compound & space group & system & functional & remark & result \\
\hline
SiH$_{3}$SiH$_{2}$ on Si-terminated tetragonal MoSi$_{2}$(112) with 16.9 preadsorbed F atoms per nm² & - & simulation cell of 1.24 nm² in the surface plane & rev-vdW-DF2 & the surface itself rearranges; the layer rearranges into a higher form than its reference, and a lower one may exist; the layer has a lower arrangement that the search missed; may include a further rebuilding of the surface & shortest Si-Si bond length at the adsorbate/surface interface 2.42 angstrom; r(Si–H) within the adsorbate 1.49 angstrom; Si–Si bond length in the adsorbate 2.36 angstrom \\
reaction Ru(hfac)2(CO)2* + O* → Ru(hfac)2(CO)* + CO2* on Ru(0001) & - & hfac: hexafluoroacetylacetonate & rev-vdW-DF2 & this method puts whole depositions too far uphill & reaction energy with each species adsorbed separately -0.24 eV \\
In-Zn-O in the amorphous phase (In:Zn at. ratio 1:2) & - & Zn atom (bonded to 4 O; 3.11 Å from the defect) at interstitial H (charge -1; as H on metal; nearest metals In at 1.9 Å, In at 2.0 Å, Zn at 2.8 Å, In at 2.9 Å and Zn at 3.1 Å) & LAK on r2SCAN geometries & such values missed their lab check; a learned potential made the glass; usually not the lowest form at this charge & C_Q(⁶⁷Zn) 20.9 MHz \\
β-Si$_{3}$N$_{4}$(0001) termination carrying 6.0 NH$_{2}$ + 6.0 NH per nm² & - & Si atom (in C4H12N2Si; bonded to H and 2 N, and to N of the surface) of the adsorbed product of the step N-SiH(NMe2)2* + H → N-SiH(NMe2)(NMeCH2)* + H2 (earlier: SiH(NMe2)3 binds at N-H and loses NMe2 as HNMe2), 0.67 nm⁻² coverage & PBEsol ΔSCF on r2SCAN+rVV10 geometries & not checked against measurements; the product may have lower forms & ΔE$_{B}$(Si 2p3/2) vs. gas-phase SiH(NMe2)3 Si bonded to H and 3 N -1.03 eV \\
otherwise H-saturated 3C-SiC(001)-2×1 slab & - & reaction H(g) + SiH2Cl* → SiH2* + HCl(g) (abstraction by a radical) at a surface Si atom, H on an adjacent Si, 1.52 nm² surface cell & RPBE//r2SCAN+rVV10 & r2SCAN+rVV10 missed its lab check on barriers & surface reaction barrier from the adsorbed reactant, E$_{act}$ 0.32 eV; transition state energy with respect to the isolated reactants 0.42 eV; reverse barrier from the adsorbed products 0.55 eV; overall activation energy, largest rise from any state to a later one, with desorption included 0.42 eV \\
gaseous P(iPr)Cl2 & - & name: dichloro(isopropyl)phosphine & G0W0@ωB97X-D3(BJ)//ωB97X-D3(BJ) & - & electron binding energy of occupied level 7, numbered downward from the highest with degenerate levels taken together 14.2 eV; electron binding energy of occupied level 8, numbered downward from the highest with degenerate levels taken together 14.4 eV; electron binding energy of occupied level 9, numbered downward from the highest with degenerate levels taken together 14.9 eV; electron binding energy of occupied level 10, numbered downward from the highest with degenerate levels taken together 15.7 eV; electron binding energy of occupied level 11, numbered downward from the highest with degenerate levels taken together 16.2 eV; electron binding energy of occupied level 12, numbered downward from the highest with degenerate levels taken together 18.4 eV \\
cubic hafnium mononitride & Fm$\bar{3}$m, no. 225 & freestanding nanowire (growth direction [100], diameter 0.44 nm), periodic Hf$_{3}$N$_{3}$ cell of 6 atoms, current parallel to the wire, at 300 K & PBEsol + non-self-consistent spin-orbit coupling on rescaled r2SCAN geometries & not checked against measurements; run without spin, though it may be magnetic & ballistic conductance 1.37 G₀; Sharvin conductance per unit area 0.704 ×10¹⁵ S/m²; per-area ballistic conductance ratio (G/A)/(G/A)_bulk 0.671; relative conductivity σ/σ$_{bulk}$ (constant-τ approximation, same τ for both) 0.335 \\
gaseous SiF3(SH) & - & name: trifluoro(sulfanyl)silane & binary-encounter-Bethe (BEB) theory on G0W0 levels//ωB97X-D3(BJ) & this method missed its lab check & peak total electron-impact ionisation cross-section 9.08 Å² \\